Simulation summary

Pb incorporated on the In sublattice in ZrZnInAl (#47) (site fraction 1/8) was studied in PBEsol, where its ΔE_sub equals 0.9 eV.

Pt incorporated on the In sublattice in cubic indium mononitride (site fraction 1/27) was studied in r²SCAN, where its ΔE_sub equals 4.2 eV.

Within r²SCAN+rVV10, Ni incorporated on the Al sublattice in zinc aluminum telluride (#111) (site fraction 1/8) (remark: doubtful: it includes the strain energy of another functional's geometry) is found to have a ΔE_sub of 2.2 eV.

Within r²SCAN+rVV10, Pd substituting for Ni (12-fold site) in Ti5Ni7 (P-3m1) (1 in 21) (remark: doubtful: it includes the strain energy of another functional's geometry) is found to have a ΔE_sub of 0.1 eV.